{"compound": "bare amorphous HfO2", "system": "bis(ethylcyclopentadienyl)ruthenium adsorbed, 1.19 nm² cell", "method": "transition-state theory on HSE06-D3(BJ)//r2SCAN+rVV10", "remark": "not checked against measurements; crowded by its periodic images; one patch of a glass that a learned potential made", "Arrhenius activation energy E_a,des for desorption of the intact molecule, T = 250 °C [eV]": 1.57, "log10 of the molecular desorption rate constant in s⁻¹ at 150 °C": -1.1, "log10 of the molecular desorption rate constant in s⁻¹ at 250 °C": 2.4, "log10 of the molecular desorption rate constant in s⁻¹ at 350 °C": 4.9, "log10 of the molecular desorption rate constant in s⁻¹ at 450 °C": 6.6}